With HSE06, we obtain for Zr on C's site in C [Fd-3m] (charge +1, spin 1/2, about Cs symmetry, nucleus: C with 4 C at 1.51 to 1.55 Å, 2.19 Å from the atom with the most spin, mean of 2 alike) an isotropic HFCC for ¹³C of 6.37 MHz, a b(¹³C) (where A∥ = a + 2b) of 2.11 MHz, a site spin magnetisation (Voronoi-cell integration) of 0.013 electrons, a s-orbital spin population in the atom's PAW sphere of 0.001 electrons and a p-projected spin magnetization within the atom's PAW sphere of 0.008 electrons. Calculations on Ti on Si's site next to interstitial C in 4H-SiC [P63mc] (4H polytype, charge -1, spin 1/2, on the quasi-cubic site of Si, about Cs symmetry, nucleus: C with 1 C at 1.38 Å, 1 Si at 1.71 Å and 1 Ti at 1.91 Å, part of the defect and with the most spin) with PBEsol on HSE06 geometries yield an isotropic HFCC for ¹³C of 26.1 MHz, a b(¹³C) (where A∥ = a + 2b) of 36.3 MHz and a site spin magnetisation (Voronoi-cell integration) of 0.388 electrons.